an O vacancy with added Cl near the interface of orthorhombic HfO2(100) on amorphous SiO2, 0.3 Å into the orthorhombic HfO2 from interface 1 by DFT-r2SCAN (remark: one site in one model; the passivant doesn't stay bonded at the defect; includes a wider rearrangement of the stack; its depth differs with its charge; the same calculation in HSE06 missed its lab check) -> transition level above valence band of orthorhombic HfO2 (+3/+1) 0.68 eV
O vacancy in the interfacial region of orthorhombic HfO₂(100) on amorphous Al₂O₃, site with 2 Al and 1 Hf neighbors in amorphous Al₂O₃, 1.0 Å away from interface 2 by DFT-r2SCAN (remark: one site in one model; the same calculation in HSE06 missed its lab check) -> transition level above valence band of orthorhombic HfO2 (+1/0) 3.07 eV